With r2SCAN+rVV10, we obtain for a surface Si atom (bonded to Cl and 2 Si, and to C of the adsorbate; 1.9 Å below the adsorbate-free surface's top heavy atom; one of 2 alike) beside reacted CF2 (inserted into a surface Si-Si bond) on Cl-covered Si(100)-p(2×1) with all dimers doubly occupied (one Cl per dimer Si) (surface coverage 0.85 nm⁻²) (remark: other products may be lower) a bond length Si-Cl of 2.04 Å, a bond length Si-Si of 2.34 Å and a bond length Si-C (to the adsorbate) of 1.92 Å.